DFT results

We ran B2GP-PLYP-D3(BJ)//ωB97X-D3(BJ) on the reaction PCl₂(NCO)(g) → PCl(NCO)(g) + Cl(g) (remark: not checked against measurements) and found that its bond dissociation energy at 0 K is 3.20 eV.
When the gas-phase dissociation VF5 → VF4 + F is calculated with ωB97M-V//ωB97X-D3(BJ) (remark: not checked against measurements; a structure keeps a stray imaginary mode), the bond dissociation energy at 0 K is 2.39 eV.